Computed values

Cs2NaNbOF5 [I4mm, tetragonal], neutral Na_i center, relative to the pure elements, supercell of 30 atoms | r²SCAN+SOC (remark: doubtful: it includes the strain energy of another functional's geometry) | defect formation enthalpy ΔHf 1.7 eV
NbPt6In [P4/mmm, tetragonal], Sc_Nb center, site fraction 1/4 | r²SCAN+SOC (remark: doubtful: it includes the strain energy of another functional's geometry) | substitution energy E_sub -1.8 eV
NaPb4B3N6 [Im-3m, cubic] | PET-OMAD-S (machine-learned potential) | V/N 15 Å3/atom
Ge7C [Pmm2, orthorhombic], Mn_Ge center (site 1 of 5), site fraction 1/56 | PBEsol | DOS near EF (about ±0.4 eV) 0.125 states/eV per atom | spin polarization near EF 3.25 % | net spin magnetic moment per cell 3.416 Bohr magnetons | largest on-site spin moment 3.175 Bohr magnetons
Sr2IrPt3Al4 [P-4m2, tetragonal], neutral V_Pt center (4-fold site), 30 atoms per supercell | r2SCAN | DOS near EF (about ±0.4 eV) 0.435 states/eV per atom
Zr2CrTi2Mn [Cmcm, orthorhombic] | PET-OMat-S (machine-learned potential) | compression modulus 120 GPa
discandium carbide (Sc2C) [P-3m1, trigonal], W_Sc center, site fraction 1/18 | r²SCAN+SOC | DOS near EF (about ±0.4 eV) 0.788 states/eV per atom
La3AuGa3Ge2 [P-62m, hexagonal], (10-10)-oriented surface, thickness t = 12.6 Å | PBEsol | electron work function 2.6 eV
CsLiFeS2 [Cmme, orthorhombic], Br_S center, site fraction 1/12 | LDA | net spin magnetic moment per cell 23 Bohr magnetons | largest on-site spin moment 3.195 Bohr magnetons
Sr2Cu2CoO2S2 [I4/mmm, tetragonal], (1 0 0)-oriented surface, thickness t = 5.7 Å | PBEsol | E_surf 1.0 J m⁻²
Zr3Se2 [I4/mmm, tetragonal] | r2SCAN | V/N 22 Å3/atom
ordered Al0.75Ga0.25Sb0.5As0.5 [Cmm2, orthorhombic] | PBE0 | computed Eg 1.8 eV
D019 Ti3Sn [P6_3/mmc, hexagonal] | MS-B86bl | DOS near EF (about ±0.4 eV) 1.142 states/eV per atom
Ti4Mn3Rh [Pmmm], Re substituting for Mn (site 1 of 2), 1 in 12 | MACE-MPA-0 (machine-learned potential) | substitution energy E_sub 0.1 eV
ordered Hg0.25Zn0.75S [Amm2, orthorhombic] | r2SCAN | compression modulus 72 GPa
Sc2RhZn [Fm-3m, cubic], neutral Sc_Zn center, 32 atoms per supercell | r²SCAN+SOC | DOS near EF (about ±0.4 eV) 0.670 states/eV per atom
Hf3Sb [P1, triclinic], Sn_Sb center, site fraction 1/8 | optB88-vdW (remark: doubtful: it includes the strain energy of another functional's geometry) | substitution energy E_sub 0.4 eV
Sr4TiCoO8 [Cmmm, orthorhombic] | SOGGA | computed ε(lowest unoccupied) − ε(highest occupied) 0.000 eV
ordered Ge0.125Si0.875 [P2/c, monoclinic], P_Ge center, site fraction 1/4 | MACE-MPA-0 (machine-learned potential) | substitution energy E_sub -0.1 eV
YTi2Ru3 [P4/mmm], (110) surface, 8.8 Å film | BLYP | electron work function 3.1 eV
InGa5S6 [P3m1, trigonal], Zn_In center, site fraction 1/4 | HSE06+D3(BJ) | computed largest spacing between adjacent energy levels near the Fermi level 1.902 eV | largest on-site spin moment 0.118 Bohr magnetons
CuHg2AlSe4 [I-4], Pb substituting for Al, 1 in 4 | PBEsol | computed ε(lowest unoccupied) − ε(highest occupied) 0.000 eV
Nb2Pd [I4/mcm, tetragonal] | AM05 | computed Eg 0.0 eV
ScSH [P-6m2, hexagonal], (11-20)-oriented surface, thickness t = 3.5 Å | r²SCAN+D3(BJ)-ATM | electron affinity χ 5.6 eV